| Crystal | Space group | Case | Theory | Magnetic moment [μB per atom] |
|---|---|---|---|---|
| rhombohedral FePt2Au | R-3m, No. 166 | (11-20) facet, 4.1 Å thick film | DFT (PBEsol) | 1.0 |
| MgMnAu2 | P4/mmm | (110) surface, 9.1 Å film | DFT (PBEsol) | 1.1 |